Calculated properties

Crystal, Symmetry, Case, Method, Remark, Result
AgAuS2, C2/m, at T = 300 K, r²SCAN+rVV10, -, cubic anharmonicity of the forces at classical thermal amplitudes as a percentage of the harmonic term 20; percentage of the inverse lifetime of heat-carrying phonons due to four-phonon collisions 29; percent of lattice heat conduction due to interband phonon tunneling 2
BiTa7O19, P6_322, -, r2SCAN, signs depend on the cell's orientation, ionic contribution to the Pockels coefficient r41 -1.12 pm/V
KAgZrSeS2, P2_1/m, -, r2SCAN, -, "constant-volume specific heat (Cv, 298 K) 0.370 J g⁻¹ K⁻¹"
ZrIrSi, Pnma, -, PBEsol+SOC, -, (1/ρ)(dρ/dT) at 300 K 0.37 % per K; specific electrical resistance at 77 K 14 μΩ-cm; electrical resistivity ρ at 300 K of a 8 nm wire oriented along the most favourable of the three axes 82 μΩ-cm; current-weighted electron mean free path at 300 K 2.2 nm; Drude relaxation time at 300 K 7.4 fs; electronic part of the thermal conductivity at 300 K derived from the electrical resistivity via the W–F law 8.1 W/(m·K)
Bi12GeO20, I23, n-type conduction, HSE06+SOC, -, 600 K Seebeck coefficient when doped to 1e+18 carriers per cubic centimeter -629 μV K⁻¹; 600 K Seebeck coefficient when doped to 1e+19 carriers per cubic centimeter -431 μV K⁻¹; 600 K Seebeck coefficient when doped to 1e+20 carriers per cubic centimeter -238 μV K⁻¹; 600 K Seebeck coefficient when doped to 1e+21 carriers per cubic centimeter -77 μV K⁻¹
Ba3SrMg2Te2O12, R3m, -, r2SCAN, -, highest polar LO phonon frequency 747 cm^-1
BaV3O8, P2_1/m, -, PBEsol+U, without LO-TO splitting, ω_max(Γ) 992 cm^-1
La2CoCrO6, P2_1/c, -, r²SCAN+U, -, average self-force constant of La 183 N/m; average self-force constant of Co 402 N/m; average self-force constant of Cr 352 N/m; average self-force constant of O 181 N/m